When the third intermediate in the aqueous cleavage of the Si-O bond of Si(OSiH3)3-OH (a cluster model of SiO2) by water (helped by H2PO4⁻) (3 further explicit waters, etchant at 1 mol/L, associative path; at this point: adduct) is calculated with ωB97M-V/SMD//B3LYP-D4, the Si-O Wiberg bond order (bond to the leaving group) is 0.39, the intrinsic atomic orbital charge on the central Si is 1.87 e and the intrinsic atomic orbital charge on the leaving O is -0.71 e.
We ran ωB97M-V/SMD//B3LYP-D4 on TS2 for aqueous Si–O hydrolysis of SiH2(GeH3)-OH (SiGe cluster model) by H2O (3 further explicit waters, in pure water, associative path; at this point: Si-O breaks and 2 H transfers) and found that its Si-O Wiberg bond order (bond to the leaving group) is 0.47, its intrinsic atomic orbital charge on the central Si is 0.94 e and its intrinsic atomic orbital charge on the leaving O is -0.90 e.
When the third transition state in the aqueous cleavage of the Si-O bond of Si(OH)2F-OH by HF with HCl (3 further explicit waters, etchant at 1 mol/L, its parts already together, associative path; at this point: Si-O breaks) is calculated with ωB97M-V/SMD//B3LYP-D4, the Si-O Wiberg bond order (bond to the leaving group) is 0.26, the intrinsic atomic orbital charge on the central Si is 2.01 e and the intrinsic atomic orbital charge on the leaving O is -0.72 e.
When the second intermediate (Int2) for HF2⁻ attack on SiF3-OSiH3 (a cluster representing SiO2) leading to Si–O bond rupture in water (no further explicit waters, etchant at 1 mol/L, associative path; at this point: adduct) is calculated with ωB97M-V/SMD//B3LYP-D4, the Si-O Wiberg bond order (bond to the leaving group) is 0.32, the intrinsic atomic orbital charge on the central Si is 2.02 e and the intrinsic atomic orbital charge on the leaving O is -0.81 e.
When the first transition state in the aqueous cleavage of the Si-O bond of Si(OSiH3)2F-OSiH3 (a cluster model of SiO2) by NH2OH (by its O) (3 further explicit waters, etchant at 1 mol/L, associative path; at this point: Si-O forms) is calculated with ωB97M-V/SMD//B3LYP-D4, the Si-O Wiberg bond order (bond to the leaving group) is 0.72, the intrinsic atomic orbital charge on the central Si is 1.95 e, the intrinsic atomic orbital charge on the leaving O is -1.01 e and the Si-O Wiberg bond order (forming bond) is 0.17.
When the solvated second intermediate (INT2) in H3O⁺-assisted H3PO4 cleavage of the Si-O bond of cluster Si(OSiH3)(OH)2-OH (SiO2 model) in aqueous solution (3 further explicit waters, etchant at 1 mol/L, its parts already together, associative path; at this point: adduct) is calculated with ωB97M-V/SMD//B3LYP-D4, the Si-O Wiberg bond order (bond to the leaving group) is 0.41, the intrinsic atomic orbital charge on the central Si is 1.89 e and the intrinsic atomic orbital charge on the leaving O is -0.70 e.
When the third saddle point along the neutral hydrolysis path of the Si-O bond of Si(OSiH3)2(OH)-OH (cluster model for SiO2) in water (3 further explicit waters, in pure water, associative path; at this point: H transfer) is calculated with ωB97M-V/SMD//B3LYP-D4, the Si-O Wiberg bond order (bond to the leaving group) is 0.55, the intrinsic atomic orbital charge on the central Si is 1.87 e and the intrinsic atomic orbital charge on the leaving O is -0.76 e.
When the intermediate in the aqueous cleavage of the Si-O bond of Si(OH)3-OSi(NH2)3 (a cluster model of silicon oxynitride) by HF (3 further explicit waters, etchant at 1 mol/L, associative path; at this point: adduct) is calculated with ωB97M-V/SMD//B3LYP-D4, the Si-O Wiberg bond order (bond to the leaving group) is 0.55, the intrinsic atomic orbital charge on the central Si is 1.91 e, the intrinsic atomic orbital charge on the leaving O is -1.03 e and the Si-F Wiberg bond order (new bond) is 0.47.
When the second intermediate in the aqueous cleavage of the Si-O bond of Si(NH2)2(OH)-OSiH3 (a cluster model of silicon oxynitride) by HF with H3PO4 (3 further explicit waters, etchant at 1 mol/L, its parts already together, associative path; at this point: adduct) is calculated with ωB97M-V/SMD//B3LYP-D4, the Si-O Wiberg bond order (bond to the leaving group) is 0.69, the intrinsic atomic orbital charge on the central Si is 1.91 e, the intrinsic atomic orbital charge on the leaving O is -1.02 e and the Si-F Wiberg bond order (new bond) is 0.58.
When the first intermediate in the aqueous cleavage of the Si-O bond of Si(CH3)(OH)2-OSi(OH)3 (a cluster model of a low-k organosilicate) by H2F3⁻ (3 further explicit waters, etchant at 1 mol/L, associative path; at this point: adduct) is calculated with ωB97M-V/SMD//B3LYP-D4, the Si-O Wiberg bond order (bond to the leaving group) is 0.63, the intrinsic atomic orbital charge on the central Si is 1.81 e, the intrinsic atomic orbital charge on the leaving O is -1.01 e and the Si-F Wiberg bond order (new bond) is 0.48.
When the fourth intermediate in the aqueous cleavage of the Si-O bond of Si(OH)F2-OSiH3 (a cluster model of SiO2) by F⁻ (4 further explicit waters, etchant at 1 mol/L, associative path; at this point: adduct) is calculated with ωB97M-V/SMD//B3LYP-D4, the Si-O Wiberg bond order (bond to the leaving group) is 0.31, the intrinsic atomic orbital charge on the central Si is 1.94 e and the intrinsic atomic orbital charge on the leaving O is -0.84 e.
We ran ωB97M-V/SMD//B3LYP-D4 on the intermediate in the aqueous cleavage of the Si-O bond of Si((CH2)3NH2)(OH)2-OSiH3 (a cluster model of a low-k film or a silane's monolayer) by H3PO4 (3 further explicit waters, etchant at 1 mol/L, associative path; at this point: adduct) and found that its Si-O Wiberg bond order (bond to the leaving group) is 0.57, its intrinsic atomic orbital charge on the central Si is 1.76 e and its intrinsic atomic orbital charge on the leaving O is -1.04 e.